Computed values

We ran PBEsol on antipolar o-HfO2 (Pbca) with 6.25% of cation sites occupied by Mg and 6.25% by Mo (cell and ions relaxed to zero stress, single Hf28Mg2Mo2O64 SQS cell) (remark: not checked against measurements) and found that its shortest lattice parameter of the pseudocubic cell is 4.972 Å, its median of the three pseudocubic lattice parameters is 5.037 Å and its longest edge of the pseudocubic cell is 5.198 Å.

When non-polar orthorhombic (Pbcn) HfO2 with Se on 1.56% of the anion sites (Hf32O63Se supercell, cell shape and volume relaxed to zero stress) is calculated with r²SCAN (remark: not checked against measurements), the shortest lattice parameter of the pseudocubic cell is 4.931 Å, the median of the three pseudocubic lattice parameters is 5.236 Å and the longest edge of the pseudocubic cell is 5.753 Å.

We ran r²SCAN on HfO2:Ba (Pca2₁, 6.25% cation-site substitution, 3.12% of O sites vacant for charge balance) (coherent with the (001) plane of the polar phase at 0% biaxial strain, in its own most stable orientation, one SQS supercell (Hf30Ba2O62)) (remark: not checked against measurements) and found that its shortest lattice parameter of the pseudocubic cell is 5.030 Å, its median of the three pseudocubic lattice parameters is 5.121 Å and its longest edge of the pseudocubic cell is 5.295 Å.

We ran PBEsol on HfO2 in the orthorhombic Pbcn structure with 12.5% Ti substitution on the cation sublattice (coherent with the (001) plane of the polar phase at 0% biaxial strain, in its own most stable orientation, one SQS supercell (Hf28Ti4O64)) (remark: not checked against measurements) and found that its shortest lattice parameter of the pseudocubic cell is 4.977 Å, its median of the three pseudocubic lattice parameters is 5.208 Å and its longest edge of the pseudocubic cell is 5.578 Å.

When (Al, P)-codoped t-Hf0.5Zr0.5O2 (P42/nmc) with dopants on 3.12% and 3.12% of cation sites, respectively (cell and ions relaxed to zero stress, single Hf15Zr15AlPO64 SQS cell) is calculated with r²SCAN (remark: not checked against measurements; the tetragonal cell is distorted, and is tetragonal only on average), the shortest lattice parameter of the pseudocubic cell is 5.067 Å, the median of the three pseudocubic lattice parameters is 5.067 Å and the longest edge of the pseudocubic cell is 5.216 Å.

When m-Hf0.5Zr0.5O2 (space group P21/c) with uncompensated oxygen vacancies at 3.12% of oxygen sites (coherent with the (001) plane of the polar phase at -2% biaxial strain, in its own most stable orientation, one SQS supercell (Hf16Zr16O62)) is calculated with r2SCAN+rVV10 (remark: not checked against measurements), the shortest lattice parameter of the pseudocubic cell is 4.940 Å, the median of the three pseudocubic lattice parameters is 5.142 Å and the longest edge of the pseudocubic cell is 5.324 Å.

When antipolar orthorhombic (Pbca) Hf0.5Zr0.5O2 with C on 1.56% of the anion sites and compensating vacancies on 1.56% of the O sites (stress-free, one quasi-random Hf16Zr16CO62 cell) is calculated with PBEsol (remark: not checked against measurements), the shortest lattice parameter of the pseudocubic cell is 5.014 Å, the median of the three pseudocubic lattice parameters is 5.080 Å and the longest edge of the pseudocubic cell is 5.234 Å.

When (Sr, Ta)-codoped t-ZrO2 (P42/nmc) with dopants on 6.25% and 12.5% of cation sites, respectively (cell and ions relaxed to zero stress, single Zr26Ta4Sr2O64 SQS cell) is calculated with PBEsol (remark: not checked against measurements; the tetragonal cell is distorted, and is tetragonal only on average; the atoms moved further after the cell was relaxed, which leaves some stress), the shortest lattice parameter of the pseudocubic cell is 5.086 Å, the median of the three pseudocubic lattice parameters is 5.104 Å and the longest edge of the pseudocubic cell is 5.286 Å.

When ZrO2:Al (Pca2₁, 12.5% cation-site substitution, 3.12% of O sites vacant for charge balance) (coherent with the (001) plane of the polar phase at 0% biaxial strain, in its own most stable orientation, one SQS supercell (Zr28Al4O62)) is calculated with r2SCAN+rVV10 (remark: not checked against measurements; the best-oriented polar phase is strongly distorted), the shortest lattice parameter of the pseudocubic cell is 5.027 Å, the median of the three pseudocubic lattice parameters is 5.038 Å and the longest edge of the pseudocubic cell is 5.243 Å.

When (Sc, P)-codoped t-HfO2 (P42/nmc) with dopants on 3.12% and 3.12% of cation sites, respectively (cell and ions relaxed to zero stress, single Hf30ScPO64 SQS cell) is calculated with LDA (remark: not checked against measurements), the shortest lattice parameter of the pseudocubic cell is 5.004 Å, the median of the three pseudocubic lattice parameters is 5.005 Å and the longest edge of the pseudocubic cell is 5.085 Å.

We ran r²SCAN on Hf0.5Zr0.5O2:Gd (Pca2₁, 12.5% cation-site substitution, 3.12% of O sites vacant for charge balance) (coherent with the (001) plane of the polar phase at -2% biaxial strain, in its own most stable orientation, one SQS supercell (Hf14Zr14Gd4O62)) (remark: not checked against measurements) and found that its shortest lattice parameter of the pseudocubic cell is 4.996 Å, its median of the three pseudocubic lattice parameters is 5.179 Å and its longest edge of the pseudocubic cell is 5.324 Å.

When antipolar orthorhombic (Pbca) HfO2 with Y on 6.25% of the cation sites and compensating vacancies on 1.56% of the O sites (clamped to the polar phase's (111) plane at -2% biaxial strain, in its own lowest orientation, one quasi-random Hf30Y2O63 cell) is calculated with r²SCAN (remark: not checked against measurements), the shortest lattice parameter of the pseudocubic cell is 5.009 Å, the median of the three pseudocubic lattice parameters is 5.051 Å and the longest edge of the pseudocubic cell is 5.198 Å.

We ran r2SCAN+rVV10 on antipolar orthorhombic (Pbca) HfO2 doped with 12.5 cat.% Sc, charge-compensated by oxygen vacancies on 3.12% of the O sites (coherent with the (001) plane of the polar phase at 0% biaxial strain, in its own most stable orientation, one SQS supercell (Hf28Sc4O62)) (remark: not checked against measurements) and found that its shortest lattice parameter of the pseudocubic cell is 5.030 Å, its median of the three pseudocubic lattice parameters is 5.056 Å and its longest edge of the pseudocubic cell is 5.204 Å.

We ran r²SCAN on P42/nmc ZrO2 containing 3.12 cation% Sr, compensating O vacancies on 1.56% and further uncompensated O vacancies on 1.56% of the O sites (cell and ions relaxed to zero stress, single Zr31SrO62 SQS cell) (remark: not checked against measurements) and found that its shortest lattice parameter of the pseudocubic cell is 5.111 Å, its median of the three pseudocubic lattice parameters is 5.111 Å and its longest edge of the pseudocubic cell is 5.214 Å.

When ZrO2 + 6.25 at.% Sn (cation basis), orthorhombic Pbca, antipolar (coherent with the (111) plane of the polar phase at +2% biaxial strain, in its own most stable orientation, one SQS supercell (Zr30Sn2O64)) is calculated with r2SCAN+rVV10 (remark: not checked against measurements), the shortest lattice parameter of the pseudocubic cell is 5.083 Å, the median of the three pseudocubic lattice parameters is 5.121 Å and the longest edge of the pseudocubic cell is 5.305 Å.

When antipolar orthorhombic (Pbca) HfO2 doped with 6.25 cat.% Ca, charge-compensated by oxygen vacancies on 3.12% of the O sites (coherent with the (111) plane of the polar phase at +2% biaxial strain, in its own most stable orientation, one SQS supercell (Hf30Ca2O62)) is calculated with r2SCAN+rVV10 (remark: not checked against measurements), the shortest lattice parameter of the pseudocubic cell is 5.046 Å, the median of the three pseudocubic lattice parameters is 5.124 Å and the longest edge of the pseudocubic cell is 5.278 Å.

We ran r2SCAN+rVV10 on tetragonal (P42/nmc) HfO2 with Ag on 6.25% of the cation sites and compensating vacancies on 4.69% of the O sites (stress-free, one quasi-random Hf30Ag2O61 cell) (remark: not checked against measurements; the tetragonal cell is distorted, and is tetragonal only on average) and found that its shortest lattice parameter of the pseudocubic cell is 5.084 Å, its median of the three pseudocubic lattice parameters is 5.087 Å and its longest edge of the pseudocubic cell is 5.128 Å.

We ran LDA on polar orthorhombic (Pca21) Hf0.5Zr0.5O2 with Be on 3.12% of the cation sites and compensating vacancies on 1.56% of the O sites (clamped to the polar phase's (111) plane at +2% biaxial strain, in its own lowest orientation, one quasi-random Zr16Hf15BeO63 cell) (remark: not checked against measurements) and found that its shortest lattice parameter of the pseudocubic cell is 5.044 Å, its median of the three pseudocubic lattice parameters is 5.057 Å and its longest edge of the pseudocubic cell is 5.222 Å.

When antipolar o-HfO2 (Pbca) with 3.12% of cation sites occupied by Mg and 3.12% by Mo (cell and ions relaxed to zero stress, single Hf30MgMoO64 SQS cell) is calculated with PBEsol (remark: not checked against measurements), the shortest lattice parameter of the pseudocubic cell is 4.984 Å, the median of the three pseudocubic lattice parameters is 5.042 Å and the longest edge of the pseudocubic cell is 5.208 Å.

When antipolar orthorhombic (Pbca) HfO2 where La occupies 6.25% of the cation sites and the O sublattice has 1.56% compensating and 3.12% uncompensated vacancies (cell and ions relaxed to zero stress, single Hf30La2O61 SQS cell) is calculated with PBEsol (remark: not checked against measurements), the shortest lattice parameter of the pseudocubic cell is 5.006 Å, the median of the three pseudocubic lattice parameters is 5.074 Å and the longest edge of the pseudocubic cell is 5.242 Å.

We ran LDA on Hf0.5Zr0.5O2, tetragonal, S.G. P42/nmc, C on 3.12% of anion sites, compensating O vacancies on 3.12% of O sites (cell and ions relaxed to zero stress, single Hf16Zr16C2O60 SQS cell) (remark: not checked against measurements) and found that its shortest lattice parameter of the pseudocubic cell is 5.030 Å, its median of the three pseudocubic lattice parameters is 5.036 Å and its longest edge of the pseudocubic cell is 5.071 Å.

When gadolinium and fluorine co-doped monoclinic Hf0.5Zr0.5O2 (P21/c) with cation-site and anion-site dopant fractions of 12.5% and 6.25% respectively (cell and ions relaxed to zero stress, single Hf14Zr14Gd4O60F4 SQS cell) is calculated with r²SCAN (remark: not checked against measurements), the shortest lattice parameter of the pseudocubic cell is 5.205 Å, the median of the three pseudocubic lattice parameters is 5.234 Å and the longest edge of the pseudocubic cell is 5.367 Å.

We ran HSE06 on tetragonal (P42/nmc) ZrO2 with Ge on 6.25% of the cation sites and Ti on 6.25% of the cation sites (stress-free, one quasi-random Zr28Ge2Ti2O64 cell) (remark: not checked against measurements; the tetragonal cell is distorted, and is tetragonal only on average) and found that its shortest lattice parameter of the pseudocubic cell is 5.040 Å, its median of the three pseudocubic lattice parameters is 5.055 Å and its longest edge of the pseudocubic cell is 5.242 Å.

When the tetragonal (P42/nmc) phase of Hf0.5Zr0.5O2 doped with Pr on 6.25% of cation sites, with 1.56% of the O sites vacant for charge compensation (cell and ions relaxed to zero stress, single Hf15Zr15Pr2O63 SQS cell) is calculated with PBEsol (remark: not checked against measurements; the tetragonal cell is distorted, and is tetragonal only on average), the shortest lattice parameter of the pseudocubic cell is 5.093 Å, the median of the three pseudocubic lattice parameters is 5.102 Å and the longest edge of the pseudocubic cell is 5.189 Å.